| Crystal | Case | Functional | Remark | Log10 of the equilibrium fractional coverage by the intact molecule, ignoring reactions (400 °C) |
|---|---|---|---|---|
| a-Al$_{2}$O$_{3}$ with an OH site density of 7.2 sites/nm² | MoO2Cl2 adsorbed on a full inhibitor layer of 1,3-diisopropylimidazol-2-ylidene (bound by IiPr → IiPr*; 0.9 per nm²), surface cell area 1.11 nm², p = 10 Pa | transition-state theory on ωB97M-V//r2SCAN+rVV10 | not checked against measurements; one patch of a glass that a learned potential made; the slab has a lower form; with estimated vibrations | -0.5 |